DFT results

Compound  Space group  Case  Method  Result
TaC  P63mc  -  SCAN  density of states within about 0.4 eV of the Fermi level 0.324 states/eV per atom
VAsBr  -  2D sheet, bilayer, parallel stacking, As over Br  PBE+D3(BJ)  net magnetic moment 0.3 μB per atom
PdAs2  C2/c  -  PBEsol  mean distance from Pd to its 4 nearest neighbours 2.425 Å
Cd3ZnS2Te2  Pm  -  Stillinger-Weber (force field)  bulk modulus 57 GPa
LaYO3  P3m1  superlattice, 3/3 stacking  HSE06@PBE  calculated band gap 5.9 eV
infinite-layer SrCoO2  -  -  WC  density of states within about 0.4 eV of the Fermi level 0.628 states/eV per atom; spin polarisation near the Fermi level -73.94 %; largest spin moment on one atom 1.772 μB
MoS2  -  2D sheet, bilayer, 180° twist, S on top of Mo  rev-vdW-DF2  ionization potential 5.6 eV
Ni7Si4  P-6m2  -  MACE-MPA-0 (machine-learned potential)  volume 12 Å³ per atom
Ti2Te2P  -  sheet, two layers, parallel, Te over P  LDA (VWN)  density of states within about 0.2 eV of the Fermi level 0.473 states/eV per atom
V2CAs MAX phase  -  -  PET-OMAD-S (machine-learned potential)  volume 12 Å³ per atom
BaFCl  P4/nmm  -  PBEsol  mean electron effective mass 0.54 electron masses
InAlPBi  P3m1  -  PBE  formation energy 0.0 eV per atom